Calculated properties

compound  theory  remark  result
isolated Ag adatom at the A-type step (square microfacet) of Ru(0001)  transition-state theory on r2SCAN+rVV10 with PBEsol's prefactor  this method missed its lab check on barriers; the slab's magnetism may be an artefact; only a scale, as the barrier is under 3 kT  rate per path of hopping on the terrace (25 °C) 6.4e+10 s⁻¹; rate per path of hopping on the terrace (100 °C) 1.1e+11 s⁻¹; rate per path of hopping on the terrace (250 °C) 2.2e+11 s⁻¹; rate per path of hopping on the terrace (400 °C) 3.2e+11 s⁻¹
a single In adatom at an A step (with a square microfacet) of Pd(111)  transition-state theory on PBEsol  the same calculation in r2SCAN+rVV10 missed its lab check on barriers; only a scale, as the barrier is under 3 kT  rate per path of hopping on the terrace (100 °C) 7.6e+10 s⁻¹; rate per path of hopping on the terrace (250 °C) 1.8e+11 s⁻¹; rate per path of hopping on the terrace (400 °C) 2.8e+11 s⁻¹
lone Al adatom at a step of Rh(100) whose edge runs along a close-packed row  transition-state theory on PBEsol  the same calculation in r2SCAN+rVV10 missed its lab check on barriers  rate per path of hopping on the terrace (25 °C) 7.3e-05 s⁻¹; rate per path of hopping on the terrace (100 °C) 0.19 s⁻¹; rate per path of hopping on the terrace (250 °C) 1500 s⁻¹; rate per path of hopping on the terrace (400 °C) 220000 s⁻¹
a single Pt adatom at a B step (with a triangular microfacet) of Hf(0001)  transition-state theory on PBEsol  the same calculation in r2SCAN+rVV10 missed its lab check on barriers  rate per path of hopping on the terrace (25 °C) 6.5e+06 s⁻¹; rate per path of hopping on the terrace (100 °C) 8.2e+07 s⁻¹; rate per path of hopping on the terrace (250 °C) 1.5e+09 s⁻¹; rate per path of hopping on the terrace (400 °C) 7.4e+09 s⁻¹
isolated Zr(ads) at step B (triangular microfacet) of Ir(111)  transition-state theory on r2SCAN+rVV10  this method missed its lab check on barriers; the program warned about an electronic state  rate per path of hopping on the terrace (25 °C) 1.4e+06 s⁻¹; rate per path of hopping on the terrace (100 °C) 2.5e+07 s⁻¹; rate per path of hopping on the terrace (250 °C) 6.7e+08 s⁻¹; rate per path of hopping on the terrace (400 °C) 4.2e+09 s⁻¹